Calculated properties

ZrSiC2 (P63mc) by GGA-PBEsol → cell parameter a 3.315 Å, lattice parameter c 22.18 Å, ρ 4.510 g cm⁻³, nearest-neighbor distance averaged over all atoms 1.963 Å
monoclinic Ge3Si7 (Cm, No. 8) by LDA (remark: doubtful) → conduction-band effective mass 0.27 mₑ
trigonal TaW3S4Se4 (P3m1, No. 156) by GFN1-xTB (tight binding) → DOS within ~0.4 eV of EF 0.269 states/eV per atom
AuHg (P63/mmc) by PBE+D3(BJ) → atomic volume 22.6 Å³/atom